* Sc5Y3 [P4/mmm, no. 123]: r²SCAN formation energy per atom 0.08 eV per atom
* ordered MnI2.5Br0.5 [Pm, no. 6]: r2SCAN+U+rVV10 formation energy per atom -0.57 eV per atom
* VCsSeS2 [P-1, no. 2]: r2SCAN+rVV10 formation energy per atom -1.18 eV per atom
* AcMgCsF6 [Imma, no. 74]: r²SCAN formation energy per atom -3.90 eV per atom